Simulation summary

1. AlCCrTa [P-6m2, no. 187], (11-20) surface plane, 7.4 Å film: N12 net magnetic moment μ 0.32 Bohr magnetons per atom